formula & system & method & quadrupole coupling eQVzz/h of ⁶⁹Ga [MHz] & net spin on the atom (in its Voronoi cell) [electrons] \\
\hline
hexagonal GaN & pair made of Ga-site Li and Ga-site Ge, charge +1, spin 1, about C1 symmetry, nucleus: Ga with 4 N at 1.93 to 1.95 Å, 1.95 Å from the atom with the most spin & DD-PBE0 on HSE06 geometries & 14.2 & -0.004 \\